compound & case & theory & remark & O K-edge absorption cross section at the 1st of 2 peaks [Mb] & O K-edge XAS intensity at the top of peak 2 of 2 (as a cross section) [Mb] \\
\hline
low-density amorphous structure of InGaZnO₄ at 5.24 grams per cubic centimetre & O atom (neighbours Ga at 1.82 Å (which has 4 O), Ga at 1.85 Å (4 O), Zn at 1.94 Å (4 O)), no defects, quench #7, broadening = 1 eV, energy calibrated to expt. ZnO peak & LAK with a full core hole on r²SCAN geometries & not checked against measurements; a learned potential made the glass & 1.10 & 0.99 \\